{"compound": "Au3BaPt2", "space_group": "P6/mmm", "method": "r2SCAN+SOC", "remark": "doubtful", "density of states within about 0.4 eV of the Fermi level [states/eV per atom]": 0.401}
{"compound": "AlCo2Cu2", "space_group": "I4/mmm", "system": "(001) slab, 14.2 Å film", "method": "DFT-HSE06", "remark": "doubtful: it includes the strain energy of another functional's geometry", "surface energy [J/m²]": 0.54}